Task: estimate the PBEsol result for Co (P6$_3$/mmc) (in tension along [2-1-13], other stresses relaxed) (remark: past the first instability in PBEsol).
Answer: d$_{min}$(Co–Co) at peak stress (neighbor pairs of the unstrained lattice) 2.41 Å and longest Co–Co bond length at peak stress (bonds as defined in the unstrained crystal) 2.70 Å